DFT results

Within SCAN, hexagonal Ti3C2Ge (space group #194) (remark: doubtful: it includes the strain energy of another functional's geometry) is found to have a formation energy from the elements of -1.0 eV atom⁻¹.
Au3Ga (space group Pm-3m) was studied in PET-OMAD-S (machine-learned potential), where its second-order elastic constant C11 equals 138.7 GPa, its second-order elastic constant C12 equals 143.8 GPa and its second-order elastic constant C44 equals -3.76 GPa.